{"formula": "LiTc", "sg": "P-6m2", "xc": "r²SCAN", "rigidity modulus [GPa]": 47, "E [GPa]": 125}
{"formula": "polydymite (Ni3S4)", "xc": "r²SCAN", "rigidity modulus [GPa]": 51, "E [GPa]": 132}
{"formula": "TlCl", "sg": "Cmcm", "xc": "r2SCAN+rVV10", "rigidity modulus [GPa]": 8, "E [GPa]": 22, "experiment": "TlCl (Pm-3m): shear modulus 9 GPa, Young's modulus 24 GPa"}
{"formula": "Hf5Ga4Pb", "sg": "Pmmn", "xc": "r²SCAN", "rigidity modulus [GPa]": 62, "E [GPa]": 158}
{"formula": "LuWO4Cl", "sg": "P-1", "xc": "r2SCAN+rVV10", "rigidity modulus [GPa]": 27, "E [GPa]": 70}
{"formula": "CsUO3Br", "sg": "P21/m", "xc": "r²SCAN", "rigidity modulus [GPa]": 13, "E [GPa]": 33}
{"formula": "TiSiAs", "sg": "I4/mmm", "xc": "r²SCAN", "rigidity modulus [GPa]": 98, "E [GPa]": 236}
{"formula": "Cu2HfO4", "sg": "I4_1/a", "xc": "r²SCAN", "rigidity modulus [GPa]": 87, "E [GPa]": 230}
{"formula": "Zr6CoHgSe", "sg": "P-6", "xc": "r²SCAN", "rigidity modulus [GPa]": 48, "E [GPa]": 127}
{"formula": "TaVC", "sg": "Pca2_1", "xc": "r²SCAN", "rigidity modulus [GPa]": 131, "E [GPa]": 338}
{"formula": "Ca2O(OH)2", "sg": "P-3m1", "xc": "r2SCAN+rVV10", "rigidity modulus [GPa]": 17, "E [GPa]": 45}
{"formula": "W2CrReB4", "sg": "Pmm2", "case": "non-spin-polarized", "xc": "r²SCAN", "rigidity modulus [GPa]": 191, "E [GPa]": 486}